RPBE predicts that Ni segregated to the coincidence interface between Ru(0001) and TiN(001) (1 solute per 1.01 nm², 16:11 surface unit cell match, twist angle 4.3°, TiN strain 3.1% and -0.2%) (remark: the same calculation in r2SCAN missed its lab check; an idealized interface, with no sites tried inside the TiN) has a Rice-Wang ΔW_sep per solute, solute retained on the cleaved TiN surface (< 0 embrittling) of 2.52 eV. PBEsol gives Ni substituting for Al at the (211) twin boundary in θ-CuAl₂ (one impurity atom per 0.74 nm²) (remark: not checked against measurements) a Rice-Wang ΔW_sep per solute, most favorable free-surface site on either side of the fracture (< 0 embrittling) of 0.08 eV. RPBE predicts that Pd at the [1-10] Σ19 (116) symmetric tilt grain boundary in bcc Mo (one impurity atom per 0.61 nm²) (remark: only its sign in r2SCAN was checked against measurements) has a Rice-Wang change in work of separation per solute atom, solute left in its as-cleaved position (negative if embrittling) of -0.69 eV. PBEsol gives Hf at the Σ5 (210)[001] symmetric tilt grain boundary in fcc Rh (one solute atom per 0.81 nm²) (remark: only its sign in r2SCAN was checked against measurements) a Rice-Wang ΔW_sep per solute, most favorable free-surface site on either side of the fracture (< 0 embrittling) of 0.24 eV. RPBE predicts that Y at the (10-11)[1-210] symmetric tilt grain boundary in hcp Ru (one solute atom per 0.66 nm²) (remark: only its sign in r2SCAN was checked against measurements) has a Rice-Wang ΔW_sep per solute, most favorable free-surface site on either side of the fracture (< 0 embrittling) of -2.56 eV.